Simulation summary

Crystal  System  Functional  Remark  Isotropic ²⁹Si hyperfine parameter A_iso [MHz]  Anisotropic HF interaction constant b for ²⁹Si (defined by A∥ = a + 2b) [MHz]
beta-Si3N4  Al_Si-C_Si associate, charge 0, spin 1/2, about C1 symmetry, nucleus: Si with 4 N at 1.71 to 1.75 Å, 3.32 Å from the atom with the most spin  DD-PBE0 on HSE06 geometries  the isotropic part lacks core polarization  5.90  -0.64